DFT results

When BaZnCd3 (I4mm) is calculated with DFT-r2SCAN, the formation enthalpy is -0.27 eV/atom.

When Pb2Ge7Si (Imm2) is calculated with PET-OMAD-S (machine-learned potential), the formation enthalpy is 0.16 eV/atom.

We ran DFT-HSE06 on Mg2Cd3S3Te2 (R3m) and found that its formation enthalpy is -0.90 eV/atom.

When SrAlSi (Cmcm) is calculated with PET-OMat-S (machine-learned potential), the formation enthalpy is -0.25 eV/atom.

When K6Cu2IBr3 (C2) is calculated with MS-B86bl (remark: doubtful: it includes the strain energy of another functional's geometry), the formation enthalpy is -0.93 eV/atom.

When In3GaAl2Sb6 (P3m1) is calculated with DFT-r2SCAN, the formation enthalpy is -0.22 eV/atom.

We ran SevenNet-l3i5 (machine-learned potential) on Ba2LiAuO4 (P4/mmm) and found that its formation enthalpy is -1.79 eV/atom.

We ran DFT-r2SCAN on Cs2Ag2TiTe4 (C222) and found that its formation enthalpy is -0.89 eV/atom.

We ran DFT-r2SCAN on BaBiO2Cl (Cmcm) and found that its formation enthalpy is -2.24 eV/atom.

We ran r²SCAN+rVV10 on Hf3S4Te2 (P-3m1) and found that its formation enthalpy is -1.56 eV/atom.

When TaGeSi (C2/c) is calculated with DFT-PBEsol, the formation enthalpy is -0.39 eV/atom.

When Mg2BiN3 (Cmc2_1) is calculated with r²SCAN+D3(BJ), the formation enthalpy is -0.26 eV/atom.

When aluminum monoxide (AlO) (I4/mmm) is calculated with DFT-PBEsol, the formation enthalpy is -2.37 eV/atom.

We ran WC on WTaGe2Si2 (Cm) (remark: doubtful: it includes the strain energy of another functional's geometry) and found that its formation enthalpy is -0.26 eV/atom.

When Hf3TiGe2 (Fmm2) is calculated with rev-vdW-DF2, the formation enthalpy is -0.59 eV/atom.

When NaCaCdP (F-43m) is calculated with DFT-HSE06, the formation enthalpy is -0.38 eV/atom.

When barium platinate (BaPtO3) (P6_3mc) is calculated with DFT (LDA) (remark: doubtful: it includes the strain energy of another functional's geometry), the formation enthalpy is -1.89 eV/atom.

When Zr2HfC3 (Immm) is calculated with DFT-HSE06 (remark: doubtful: it includes the strain energy of another functional's geometry), the formation enthalpy is -1.02 eV/atom.

We ran RPA@r²SCAN on vanadium dioxide (VO2) (Fm-3m) and found that its formation enthalpy is -2.17 eV/atom. As measured, VO2 (P21/c) has a formation enthalpy of -172 kcal/mol, or -2.486 eV/atom (298 K).

We ran MS1 on PbGeAs2 (I-42d) and found that its formation enthalpy is 0.12 eV/atom.

We ran DFT-HSE06 on Ag2MgSnCl6 (R3) and found that its formation enthalpy is -1.12 eV/atom.

We ran OFR2 on MoSi (P213) (remark: doubtful: it includes the strain energy of another functional's geometry) and found that its formation enthalpy is -0.32 eV/atom.

We ran r²SCAN+rVV10 on CaYPd2 (P4/mmm) and found that its formation enthalpy is -0.80 eV/atom.

When In2BN2P (Imm2) is calculated with DFT-PBEsol, the formation enthalpy is -0.18 eV/atom.

We ran DFT-r2SCAN on GaScAl3N5 (P1) and found that its formation enthalpy is -1.42 eV/atom.

We ran DFT-r2SCAN on Pb2SnSe2Te (P3m1) and found that its formation enthalpy is -0.53 eV/atom.

When SrMgAu2In2 (P-3m1) is calculated with optPBE-vdW, the formation enthalpy is -0.53 eV/atom.

We ran DFT-PBEsol on KRbNa2ZrTe4 (P2) and found that its formation enthalpy is -0.90 eV/atom.

We ran BEEF-vdW on La2IrAg (P2_1/m) and found that its formation enthalpy is -0.60 eV/atom.

We ran r²SCAN+rVV10 on W3Mn (Cmmm) and found that its formation enthalpy is 0.09 eV/atom.

We ran DFT-r2SCAN on SbScF6 (R-3) and found that its formation enthalpy is -3.27 eV/atom.

We ran PET-OMAD-S (machine-learned potential) on CdGa2Se2Te2 (C2) and found that its formation enthalpy is -0.45 eV/atom.